## FePd2Rh in I-4m2, at 4 GPa
rev-vdW-DF2 results
calculated energy gap: 0.00 eV

## LiInSnTe3Se in P1
HSE06 results
calculated energy gap: 1.86 eV